Formula & Symmetry & Method & Formation enthalpy [eV per atom] & expt. \\
\hline
Ge2 Ni1 O6 Pt1 & Cmmm & r²SCAN+U & -1.39 & - \\
Ba1 O6 Sr2 W1 & R3 & r²SCAN & -2.98 & - \\
Ga1 Lu1 Mn1 & P-62m & r²SCAN & -0.50 & - \\
Co1 Fe1 Se4 & P2_1/c & r²SCAN & -0.28 & - \\
Mn2 Na1 O6 Pr1 & Imm2 & r²SCAN & -2.44 & - \\
Br3 In1 V1 & Cmcm & r²SCAN+rVV10 & -1.04 & - \\
B5 Ti3 Zn2 & R-3m & PBE & -0.81 & - \\
Cu1 F5 O1 V1 & P4 & r²SCAN+U+rVV10 & -2.36 & - \\
F1 Lu1 S1 & P6_3mc & PBE & -2.89 & - \\
Mn1 S2 Zn1 & I-42d & PBE & -0.71 & - \\
As1 Ta1 & I4_1md & r²SCAN & -0.64 & - \\
K3CoO3Br & P63/m & r²SCAN+U+rVV10 & -1.51 & - \\
Al2 Ba1 & I4_1/amd & PBE & -0.16 & - \\
As3 Cd4 K1 & R-3m & PBE & -0.26 & - \\
Hf2 S1 Zr1 & R3m & r²SCAN & -0.79 & - \\
LiNi5Si2 & P4/mmm & LDA & -0.55 & - \\
Fe1 N2 Y1 & P4/nmm & r²SCAN & -0.82 & - \\
H1 Na1 Se2 V2 & C2/m & HSE06 & -1.12 & - \\
Ce1 Cl1 N1 & P4/nmm & r²SCAN & -2.15 & - \\
Al(OH)3 & R3c & r²SCAN+U+rVV10 & -1.92 & Al(OH)3 (phase not stated): formation enthalpy = -1265.3 kJ/mol (298 K, microcrystalline) \\
V2O3 & P-1 & r²SCAN+U & -2.49 & V2O3 (hexagonal, R-3c): formation enthalpy = -1218.8 kJ/mol (298 K) \\
Cl4 Mo1 Tl1 & P-1 & r²SCAN+rVV10 & -1.26 & - \\
Cr1 Cs2 F5 Na1 & I4/mmm & r²SCAN+U+rVV10 & -2.92 & - \\
Cd1 Cl1 Ga1 S2 & P3m1 & vdW-DF-cx & -0.82 & - \\